Calculations on the H$_{i}$–Vac$_{C}$ complex in 3C-SiC (3C polytype, charge 0, spin 1/2, about C2v symmetry, nucleus: C with 4 Si at 1.88 to 1.89 Å, 4.7 Å from the atom with the most spin, mean of 2 alike) with DFT-HSE06 yield an isotropic ¹³C hyperfine coupling a of 7.94 MHz, an axial ¹³C hyperfine coupling b (A∥ = a + 2b) of 1.23 MHz, a net spin on the atom (in its Voronoi cell) of 0.012 electrons, a net s spin on the atom (in its PAW sphere) of 0.001 electrons and a net p spin on the atom (in its PAW sphere) of 0.006 electrons. With r2SCAN on HSE06 geometries, we obtain for Cl$_{C}$ in cubic diamond (C) (charge +1, spin 1, about C2v symmetry, nucleus: C with 4 C at 1.48 to 1.56 Å, 1.48 Å from the atom with the most spin, mean of 4 alike) (remark: in a test radical the isotropic part was over 25% off the all-electron value) an isotropic ¹³C hyperfine coupling a of -9.34 MHz and an axial ¹³C hyperfine coupling b (A∥ = a + 2b) of 0.51 MHz.